{"compound": "amorphous In-Ga-Zn-O (In:Ga:Zn = 3:1:2)", "system": "Zn atom (neighbours O at 1.94, 1.97 and 2.00 Å; H at 1.63 Å; nearest metal Zn at 2.83 Å; 1.63 Å from the defect) at interstitial H (charge -1; as H on metal; nearest metals Zn at 1.6 Å, In at 2.1 Å, Zn at 2.6 Å, Zn at 2.7 Å and Zn at 3.1 Å)", "method": "DFT (r2SCAN)", "remark": "such values missed their lab check; a learned potential made the glass; usually not the lowest form at this charge", "electric quadrupole interaction constant C_Q(⁶⁷Zn) [MHz]": -12.8, "electric field gradient asymmetry parameter": 0.52}
{"compound": "La- and Ta-codoped o-Hf0.5Zr0.5O2 (Pca2₁), La at 6.25% and Ta at 6.25% of the cation sublattice", "system": "(001) epitaxial film, -2% biaxial strain, alloy modeled by one Hf14Zr14La2Ta2O64 SQS", "method": "r2SCAN+rVV10", "mean Born dynamical charge of La [e]": 4.38, "mean Born dynamical charge of Hf [e]": 5.27, "mean Born dynamical charge of Zr [e]": 5.36, "mean Born dynamical charge of Ta [e]": 6.25, "mean Born dynamical charge of O [e]": -2.66}
{"compound": "amorphous In-Ga-Zn-O (In:Ga:Zn = 1:1:4)", "system": "Zn atom (bonded to 4 O; 3.97 Å from the defect) at interstitial H (charge +1; as a hydroxyl; nearest metals Zn at 2.3 Å, Zn at 2.5 Å, Zn at 2.5 Å, In at 2.6 Å and Ga at 2.7 Å)", "method": "DFT (r2SCAN)", "remark": "such values missed their lab check; a learned potential made the glass; the sign means little, as η is near 1", "electric quadrupole interaction constant C_Q(⁶⁷Zn) [MHz]": -14.8, "electric field gradient asymmetry parameter": 0.93}
{"compound": "bixbyite In2O3", "space_group": "Ia-3", "system": "Al on In's site, on the In site with 6 O neighbours at a mean 2.19 Å, net spin 1 μB at charge +1 and 0 μB at charge 0, in a metastable form at charge 0", "method": "DFT (r2SCAN)", "remark": "from an extrapolated curve; such barriers missed their lab check, and real ones can be far lower", "Marcus-theory energy barrier to electron capture, initial charge +1 [eV]": 0.20}
{"compound": "SiCl3F(ads) → SiCl2F(ads) + Cl(ads) on Si-terminated PtSi(011) (axes b < a < c)", "method": "r2SCAN+rVV10//rev-vdW-DF2", "remark": "the same calculation in rev-vdW-DF2 missed its lab check", "reaction barrier measured from the adsorbed reactant [eV]": 0.44, "apparent activation barrier, referenced to the gas-phase reactant [eV]": 0.01}
{"compound": "amorphous SiOCN containing 11 atomic percent hydrogen (modeled as Si40O40N18C10H14)", "system": "reaction Si-O + HF → Si-F + H-O of one molecule with one Si-O bond, single reaction site picked for a low TS: breaking bond 1.63 Å, first shell of attacked Si 4 O, first shell of leaving O 2 Si, angle at leaving atom 144°", "method": "rev-vdW-DF2 on r2SCAN+rVV10 geometries", "remark": "barely checked against measurements; the glass is a bond-switching model; probably about 0.2 eV too low, to judge by coupled cluster on molecules", "ETS (vs. free gas + empty glass) [eV]": 0.24, "activation barrier ΔE‡ referenced to the molecule's most stable precursor state at the bond [eV]": 0.76}
{"compound": "wurtzite Al0.75Sc0.25N with 8.33% of the anions replaced by P", "system": "zero stress, single Al36Sc12P4N44 SQS, homogeneous polarization switching via the nonpolar h-BN-like phase", "method": "DFT (PBEsol)", "remark": "the same calculation in r2SCAN+rVV10 missed its lab check; real films switch at far lower fields", "intrinsic Ec from the steepest slope of the path (forward) [MV/cm]": 20.1, "intrinsic switching field from the maximum slope of the energy path, backward [MV/cm]": 18.0}
{"compound": "the gas-phase dissociative ionization e⁻ + Hthd → thd⁺ (rearranged) + H + 2 e⁻", "system": "parent molecule: 2,2,6,6-tetramethyl-3,5-heptanedione (enol), thd: the neutral radical of the 2,2,6,6-tetramethyl-3,5-heptanedionato ligand", "method": "PBE0-D3(BJ)//ωB97X-D3(BJ)", "thermochemical threshold at 0 K [eV]": 10.21}
{"compound": "gaseous CoHCl", "system": "name: chlorohydridocobalt", "method": "CCSD(T)//ωB97X-D3(BJ)", "remark": "not checked against measurements", "ionization energy without geometry relaxation [eV]": 10.78, "AIE (cation rearranges) [eV]": 8.70, "VEA [eV]": 2.02, "adiabatic EA [eV]": 2.01, "VDE of the anion [eV]": 2.05}
{"compound": "loss of H⁺ and 2 H2O from [MnCl2(H2O)4] to form [MnCl2(OH)(H2O)]⁻ in water", "method": "ωB97M-V/SMD//B3LYP-D4 with no outer waters and a literature proton hydration energy", "remark": "this method missed its lab check; the method's mean absolute error on like measurements is 4.1 log units", "ionisation constant pKa at 25 °C": 9.2, "ΔG°_rxn(25 °C) [kJ/mol]": 52.5}
{"compound": "surface-hydroxylated m-HfO2(-111) (2.3 OH_t and 2.3 OH_br per nm²)", "system": "N atom (in C9H17HfN2; bonded to 2 C and Hf, and to Hf of the surface; one of 2 alike) of the adsorbed product of the step O-H* + HfCp(NMe2)3 → O-Hf(C5H5)(NMe2)2* + HNMe2, areal coverage of 0.76 per square nanometer", "method": "r2SCAN on r2SCAN+rVV10 geometries", "remark": "the product may have lower forms", "ground-state Bader charge of N [e]": -1.30, "QTAIM charge of N in the presence of the core hole, including the hole's charge [e]": -1.21, "screening electrons gained by the adsorbate with the core hole (Bader count, which overstates charge transfer)": 0.22, "spread of the N 1s initial-state shifts across like atoms (highest minus lowest) [eV]": 0.11}
{"compound": "gas-phase dissociative ionization e⁻ + c-C4H3F5 → C4H3F4 (SMILES F[C]1CC(F)C1(F)F) + F⁺ + 2 e⁻", "system": "parent molecule: 1,1,2,2,3-pentafluorocyclobutane", "method": "ωB97M-V//ωB97X-D3(BJ)", "thermochemical threshold at 0 K [eV]": 22.53}
{"compound": "the reaction AlHBr* → AlH* + Br* on Mo(110)", "method": "harmonic transition-state theory on rev-vdW-DF2", "remark": "this method missed its lab check on barriers; no saddle, as the path falls straight to the products", "log₁₀(k_−1/s⁻¹), reverse step, per site with θ = 1 for each reacting adsorbate, T = 300 °C": 9.7}
{"compound": "4H-silicon carbide", "system": "Co-for-Si substitution, 4H structure, h site of the Si sublattice, defect charge +1, 1 × 10^20 defects per cm³, scattering by free carriers omitted, mean over directions", "method": "r2SCAN + T-matrix and Boltzmann transport", "remark": "this method missed its lab check on dopants that give free carriers; the defect's scattering is probably a little low", "lattice thermal conductivity at 300 K with defect scattering from force-constant changes only [W/m-K]": 341}
{"compound": "IGZO (InGaZnO4)", "space_group": "P2/m", "system": "pair made of a Li-for-Zn substitution and a N-for-O substitution, ordered cation distribution, stable (not metastable) configuration for each charge state", "method": "DD-r2SCAN", "remark": "the pair may not be bound; not checked against measurements", "(-/2-) thermodynamic transition level above the valence band edge [eV]": 3.62, "pressure coefficient of the (-1/-2) transition level relative to the valence band maximum [meV/GPa]": -8, "pressure coefficient of EC − ε(-1/-2) [meV/GPa]": 31}
{"compound": "P63mc 4H-SiC with 1.56% substitution of Si by Bi (7.6×10²⁰ cm⁻³)", "system": "r2SCAN cell dimensions of the dopant-free crystal, periodic neutral dopants, k site 4-fold coordinated by C, local point group 3m, spin-orbit effects excluded", "method": "DFT (r2SCAN)", "remark": "not checked against measurements; another form is close in energy, and other methods may prefer it; its carriers are neither clearly free nor bound", "mean energy of the Bi s level in the conduction band (above the valence band edge) [eV]": 2.63, "bottom of the Bi s level in the conduction band (above the valence band edge) [eV]": 2.22, "top of the Bi s level in the conduction band (above the valence band edge) [eV]": 2.85, "filling of the Bi s level in the conduction band [%]": 47, "share on Bi of the Bi s level in the conduction band [%]": 29}
{"compound": "*CH3NHCH2 → *CH3NHCH + *H over Ru(0001)", "method": "optB88-vdW//rev-vdW-DF2", "remark": "not checked against measurements", "surface reaction energy ΔE, each adsorbate in its own cell [eV]": -0.19}
{"compound": "gaseous CoMe2", "system": "name: dimethylcobalt", "method": "ωB97X-D3(BJ)", "Co Hirshfeld charge [e]": 0.48, "net Hirshfeld charge of each methyl (CH3) ligand [e]": -0.24, "integrated spin density on the Co atom (Hirshfeld partitioning)": 2.82, "Hirshfeld spin population per CH3 ligand": 0.09}
{"compound": "Ti-doped monoclinic Hf0.5Zr0.5O2 (P21/c) with 37.5% of cation sites substituted", "system": "fully relaxed, single Ti12Hf10Zr10O64 SQS", "method": "DFT (r2SCAN)", "tr(ε^S)/3 (static, relative)": 25.9, "smallest principal static relative permittivity, strain-clamped": 18.1, "intermediate principal value of the clamped static dielectric tensor": 25.0, "highest principal static relative permittivity at constant strain": 34.6}
{"compound": "the gas-phase reaction Ga(SiH3)Cl2 → GaCl2 + SiH3", "method": "a collision-limit estimate on PBE0-D3(BJ)", "remark": "not checked against measurements", "upper bound on log10(k∞/s⁻¹) at 200 °C": -13.3, "upper bound on log10(k∞/s⁻¹) at 300 °C": -7.9, "upper bound on log10(k∞/s⁻¹) at 400 °C": -4.2}
{"compound": "Pbca ZrO2 doped with V on 12.5% of cation sites, charge-compensated by vacancies on 3.12% of cation sites", "system": "fully relaxed, single Zr27V4O64 SQS", "method": "DFT (PBEsol)", "remark": "not checked against measurements", "min(apc, bpc, cpc) [Å]": 4.972, "intermediate pseudocubic lattice parameter [Å]": 5.063, "longest edge of the pseudocubic cell [Å]": 5.220}
{"compound": "NiAl(110) (clean surface)", "system": "tetrakis(dimethylamido)hafnium adsorbed on a full inhibitor layer of aniline (bound by aniline → C6H6N* + ½ H2; 4.3 per nm²), supercell area 0.92 nm², p_gas = 10 Pa", "method": "transition-state theory on optB88-vdW//r2SCAN+rVV10", "remark": "not checked against measurements; with estimated vibrations", "common logarithm of the fraction of sites occupied by the intact molecule at equilibrium at 250 °C, disregarding reactions": -6.3}
{"compound": "vitreous Al2SiO5", "system": "reaction Si-O + NH3 → Si-NH2 + H-O of one molecule with one Si-O bond, Si–O scission at a site chosen as representative, 1.57 Å bond, target Si bound to 4 O, leaving-group O shared by 1 Si and 1 Al with a bridging angle of 162°", "method": "transition-state theory on r2SCAN+rVV10", "remark": "not checked against measurements; a learned potential made the glass; other bonds change too; may be several orders of magnitude too high; the search is unsure in glasses with a metal; the attacked bond doesn't fully break; no tunnelling or back reaction", "base-10 logarithm of the per-bond reaction rate in s⁻¹ under equilibrium with the gas phase (p = 1 bar, T = 25 °C)": -50.0}
{"compound": "amorphous In-Ga-Zn-O (In:Ga:Zn = 2:1:3)", "system": "Zn atom (bonded to 4 O; 2.39 Å from the defect) at an O vacancy (charge 0; the missing O was bonded to 1 In, 1 Ga and 2 Zn; nearest metals Zn at 1.7 Å, In at 1.7 Å, Ga at 2.0 Å, Zn at 2.4 Å and Zn at 3.5 Å)", "method": "DFT (r2SCAN)", "remark": "such values missed their lab check; a learned potential made the glass; it may ionize in a larger cell; includes a lasting rearrangement of the glass; the sign means little, as η is near 1", "electric quadrupole interaction constant C_Q(⁶⁷Zn) [MHz]": -16.5, "electric field gradient asymmetry parameter": 0.97}
{"compound": "Na_Mo defect in a free-standing 2H-MoS2 monolayer", "method": "r2SCAN+rVV10 + SOC", "remark": "such values missed their lab check", "(+/0) thermodynamic transition level above the valence band edge [eV]": 0.00, "(+/0) thermodynamic transition level below the conduction band edge [eV]": 1.73, "(+1/0) charge transition level relative to the vacuum level [eV]": -6.12, "(0/-) thermodynamic transition level above the valence band edge [eV]": 0.88, "(0/-) thermodynamic transition level below the conduction band edge [eV]": 0.85, "(0/-1) charge transition level relative to the vacuum level [eV]": -5.25}
{"compound": "gas-phase reaction Ti(NHtBu)(OMe)3 → Ti(NH2)(OMe)3 + Me2C=CH2", "method": "r2SCAN-D4//PBE0-D3(BJ)", "remark": "not checked against measurements", "enthalpy of activation at 298 K (one step) [kJ/mol]": 271.2}
{"compound": "(001) face of silicon (2×1 structure, rest of the surface covered with H)", "system": "band of the C-H stretch of CH bonded to C and Si (2 modes per cell) at the reacting site after the step C2H2(g) → C2H2* (at the two atoms of one dimer (bare Si and bare Si)), cell area 2.4 nm²", "method": "r2SCAN+rVV10", "remark": "the product may have lower forms", "d_avg of the bonds involved in the stretching mode [Å]": 1.091, "longitudinal interatomic force constant (Cartesian IFC) of the bond [eV/Å²]": 31.2}
{"compound": "reaction NbCp(CO)4* → Nb(CO)4* + (Cp)* on Si-terminated NbSi2(10-12)", "method": "RPBE//rev-vdW-DF2", "remark": "the barrier may be far too high, as the path may not begin at the reactant's lowest pose; the reactant is unbound in this method, so this means little", "reaction barrier measured from the adsorbed reactant [eV]": 1.07}
{"compound": "the gas-phase dissociative ionization e⁻ + GaCl(OH)2 → Ga(OH)2 + Cl⁺ + 2 e⁻", "method": "PBE0-D3(BJ)//ωB97X-D3(BJ)", "remark": "not checked against measurements", "thermochemical threshold at 0 K [eV]": 17.19}
{"compound": "AuAl", "space_group": "P2_1/m", "system": "jump of one matrix gold atom into an adjacent vacant gold site, jump between equivalent 2e Au sites (nearest neighbor Al at 2.61 Å), distance 2.96 Å, vector (0.38, -0.5, 0.04) in fractional coordinates, β = 92°", "method": "PBEsol + a wind-force scattering model", "remark": "the same calculation in r2SCAN missed its lab check", "electron-wind coefficient K = Z*_wind ρ for current along the jump (negative for a push along the electron flow) [μΩ cm]": -260}
{"compound": "gaseous LaCl2", "system": "name: lanthanum dichloride", "method": "ωB97M-V//ωB97X-D3(BJ)", "energy of the optimised cation relative to the vertically ionised molecule [eV]": -0.10, "ΔE for anion relaxation from the neutral equilibrium structure [eV]": -0.08}
{"compound": "amorphous In-Ga-Zn oxide (In:Ga:Zn = 4:2:3)", "system": "Zn atom (bonded to 4 O; 3.83 Å from the defect) at an O vacancy holding one H (charge -1; as H on metal; the missing O was bonded to 2 In and 2 Zn; nearest metals Zn at 1.8 Å, Zn at 1.9 Å, In at 2.1 Å, In at 2.5 Å and Zn at 3.6 Å)", "method": "HSE06 on r2SCAN geometries", "remark": "such values missed their lab check; a learned potential made the glass; it may ionize in a larger cell; metals trap two of the electrons, and in HSE06 such forms are almost never as stable as charge +1", "electric quadrupole interaction constant C_Q(⁶⁷Zn) [MHz]": 34.8}